DFT results

InBaF₅ (space group Pmc2₁) by r2SCAN meta-GGA -> Bader partial charge averaged over Ba sites 1.76 e, Bader partial charge averaged over In sites 2.19 e, Bader partial charge averaged over F sites -0.79 e
NiAuSe2 (space group P63/mmc) by r2SCAN meta-GGA -> Bader partial charge averaged over Ni sites 0.59 e, Bader partial charge averaged over Au sites 0.03 e, Bader partial charge averaged over Se sites -0.31 e
MoSI (space group F-43m) by r2SCAN meta-GGA -> Bader partial charge averaged over Mo sites 1.11 e, Bader partial charge averaged over S sites -0.72 e, Bader partial charge averaged over I sites -0.39 e
ScTiCuGa (space group F-43m) by r2SCAN meta-GGA -> Bader partial charge averaged over Sc sites 1.46 e, Bader partial charge averaged over Ti sites 1.07 e, Bader partial charge averaged over Cu sites -1.06 e, Bader partial charge averaged over Ga sites -1.47 e
Sc<sub>2</sub>PdGa (space group Fm-3m) by r2SCAN meta-GGA -> Bader partial charge averaged over Sc sites 1.54 e, Bader partial charge averaged over Pd sites -1.73 e, Bader partial charge averaged over Ga sites -1.35 e
Ba<sub>2</sub>TeBr<sub>2</sub> (space group P-3m1) by r²SCAN+rVV10 -> Bader partial charge averaged over Ba sites 1.50 e, Bader partial charge averaged over Te sites -1.41 e, Bader partial charge averaged over Br sites -0.80 e
DyAlGe (space group Cmcm) by r2SCAN meta-GGA -> Bader partial charge averaged over Dy sites 1.44 e, Bader partial charge averaged over Al sites 0.59 e, Bader partial charge averaged over Ge sites -2.03 e
AcRhPO (space group P4/nmm) by r2SCAN meta-GGA -> Bader partial charge averaged over Ac sites 2.14 e, Bader partial charge averaged over Rh sites -0.21 e, Bader partial charge averaged over P sites -0.49 e, Bader partial charge averaged over O sites -1.44 e
FeNiPd (space group C2/m) by r2SCAN meta-GGA -> Bader partial charge averaged over Fe sites 0.57 e, Bader partial charge averaged over Ni sites -0.08 e, Bader partial charge averaged over Pd sites -0.49 e
SrTiF5 (space group C2/c) by r²SCAN+U -> Bader partial charge averaged over Sr sites 1.75 e, Bader partial charge averaged over Ti sites 2.21 e, Bader partial charge averaged over F sites -0.79 e
LaFe<sub>2</sub>Co<sub>2</sub>B (space group Cmm2) by r2SCAN meta-GGA -> Bader partial charge averaged over La sites 1.33 e, Bader partial charge averaged over Fe sites -0.04 e, Bader partial charge averaged over Co sites -0.27 e, Bader partial charge averaged over B sites -0.72 e
Y<sub>3</sub>AgIn<sub>3</sub>Ge<sub>2</sub> (space group P-62m) by r2SCAN meta-GGA -> Bader partial charge averaged over Y sites 1.59 e, Bader partial charge averaged over Ag sites -0.89 e, Bader partial charge averaged over In sites -0.28 e, Bader partial charge averaged over Ge sites -1.53 e
NbPdS<sub>2</sub> (space group P6<sub>3</sub>/mmc) by r2SCAN meta-GGA -> Bader partial charge averaged over Pd sites 0.18 e, Bader partial charge averaged over Nb sites 1.56 e, Bader partial charge averaged over S sites -0.87 e
Y6Ni2In (space group Immm) by r2SCAN meta-GGA -> Bader partial charge averaged over Y sites 1.10 e, Bader partial charge averaged over Ni sites -2.10 e, Bader partial charge averaged over In sites -2.38 e
Ag<sub>2</sub>AlSbSe<sub>4</sub> (space group P1) by r²SCAN+rVV10 -> Bader partial charge averaged over Ag sites 0.34 e, Bader partial charge averaged over Al sites 2.19 e, Bader partial charge averaged over Sb sites 1.00 e, Bader partial charge averaged over Se sites -0.97 e
Pd6Cu5As (space group Immm) by r2SCAN meta-GGA -> Bader partial charge averaged over Pd sites -0.23 e, Bader partial charge averaged over Cu sites 0.24 e, Bader partial charge averaged over As sites 0.21 e
La<sub>4</sub>Ru<sub>2</sub>Cu (space group Cm) by r2SCAN meta-GGA -> Bader partial charge averaged over La sites 1.05 e, Bader partial charge averaged over Ru sites -1.58 e, Bader partial charge averaged over Cu sites -1.04 e
PtTi<sub>3</sub>N<sub>2</sub> (space group P6<sub>3</sub>/mmc) by r2SCAN meta-GGA -> Bader partial charge averaged over Pt sites -1.34 e, Bader partial charge averaged over Ti sites 1.68 e, Bader partial charge averaged over N sites -1.85 e
C<sub>16</sub>H<sub>14</sub>Cl<sub>2</sub>Mo<sub>2</sub>N<sub>6</sub>O<sub>5</sub> (space group P-1) by r²SCAN+rVV10 -> Bader partial charge averaged over Mo sites 2.69 e, Bader partial charge averaged over C sites 0.24 e, Bader partial charge averaged over O sites -0.91 e, Bader partial charge averaged over N sites -0.99 e, Bader partial charge averaged over H sites 0.18 e, Bader partial charge averaged over Cl sites -0.61 e
Co<sub>2</sub>FeGe (space group P4/mmm) by r2SCAN meta-GGA -> Bader partial charge averaged over Co sites -0.17 e, Bader partial charge averaged over Fe sites 0.41 e, Bader partial charge averaged over Ge sites -0.06 e
ScNi2Cu3 (space group P6/mmm) by r2SCAN meta-GGA -> Bader partial charge averaged over Sc sites 1.65 e, Bader partial charge averaged over Ni sites -0.45 e, Bader partial charge averaged over Cu sites -0.25 e
palladium tetrafluoride (PdF<sub>4</sub>) (space group Cmce) by r²SCAN+rVV10 -> Bader partial charge averaged over Pd sites 1.90 e, Bader partial charge averaged over F sites -0.47 e
Ba<sub>3</sub>Pt<sub>2</sub>ScO<sub>9</sub> (space group P-3m1) by r2SCAN meta-GGA -> Bader partial charge averaged over Ba sites 1.59 e, Bader partial charge averaged over Pt sites 1.73 e, Bader partial charge averaged over Sc sites 2.08 e, Bader partial charge averaged over O sites -1.15 e
BaIrZn<sub>2</sub>Ga (space group P4/mmm) by r2SCAN meta-GGA -> Bader partial charge averaged over Ba sites 1.26 e, Bader partial charge averaged over Ir sites -1.48 e, Bader partial charge averaged over Zn sites 0.06 e, Bader partial charge averaged over Ga sites 0.11 e